## Al2InAs3 (P3m1), neutral Al vacancy (V_Al) (site 4 of 4), vs. pure elements, 36 atoms/cell
DFT (r2SCAN) results
remark: doubtful
energy of formation: 3.57 eV

## PtTa (P4/nmm), neutral Ta-on-Pt antisite defect (Ta_Pt), Pt-rich environment, 32 atoms per supercell
DFT (PBEsol) results
energy of formation: 3.37 eV

## SrGa2Al6 (P4/mmm), neutral Al vacancy (site 3 of 3), 36-atom cell, from the pure elements
DFT-LDA results
remark: doubtful: it includes the strain energy of another functional's geometry
energy of formation: 0.86 eV

## SnSiGe2 (P3m1), neutral Ge vacancy (V_Ge) (next to 1 Si and 3 Sn), vs. pure elements, 32 atoms/cell
DFT (PBEsol) results
remark: doubtful
energy of formation: 1.34 eV

## PdBi2 (Pa-3), neutral Bi-on-Pd antisite defect (Bi_Pd), Bi-rich environment, 24 atoms per supercell
hybrid DFT (HSE06) results
remark: doubtful: it includes the strain energy of another functional's geometry
energy of formation: 0.77 eV

## Zn3CdTe4 (P-4m2), neutral Cd-on-Te antisite defect (Cd_Te) (next to 4 Zn), vs. pure elements, 32 atoms/cell
DFT (r2SCAN) results
energy of formation: 3.61 eV

## Cu4Zn8Sn (C2/m), neutral Zn vacancy (14-fold site), 26-atom cell, from the pure elements
BEEF-vdW results
remark: doubtful: it includes the strain energy of another functional's geometry
energy of formation: 0.40 eV

## Cs2RbGaF6 (Fm-3m), neutral Rb vacancy, 40-atom cell, from the pure elements
BLYP results
remark: doubtful: it includes the strain energy of another functional's geometry
energy of formation: 6.03 eV

## tellurium tetrabromide (TeBr4) (P-1), neutral Li interstitial (Li_i), Br-rich environment, 30 atoms per supercell
PBEsol+D3(BJ) results
remark: doubtful: it includes the strain energy of another functional's geometry
energy of formation: -2.10 eV

## Cu2AgCl4 (P-42m), neutral Ag vacancy (V_Ag), vs. pure elements, 28 atoms/cell
hybrid DFT (HSE06) results
remark: doubtful: it includes the strain energy of another functional's geometry
energy of formation: 0.86 eV

## Ga5AlP3As3 (P3m1), neutral As vacancy (site 1 of 3), 36-atom cell, from the pure elements
hybrid DFT (HSE06) results
remark: doubtful: it includes the strain energy of another functional's geometry
energy of formation: 3.82 eV

## MoNbZr2S8 (Imm2), neutral S vacancy (V_S) (site 4 of 4), vs. pure elements, 24 atoms/cell
r2SCAN+rVV10 results
energy of formation: 3.14 eV

## In2NbTa2S6 (C2), neutral S self-interstitial (S_i), vs. pure elements, 33 atoms/cell
vdW-DF2 results
remark: doubtful: it includes the strain energy of another functional's geometry
energy of formation: 1.42 eV

## CrPd2Au (P4/mmm), neutral Au-on-Pd antisite, 32-atom cell, from the pure elements
DFT (r2SCAN) results
energy of formation: 0.05 eV

## Ba2GeTe2F2 (P-4m2), neutral Ba vacancy (V_Ba), vs. pure elements, 28 atoms/cell
DFT (r2SCAN) results
energy of formation: 4.80 eV

## IrNbTa2 (P4_2/mmc), neutral Ta vacancy (V_Ta), vs. pure elements, 32 atoms/cell
SevenNet-l3i5 (machine-learned potential) results
energy of formation: 1.80 eV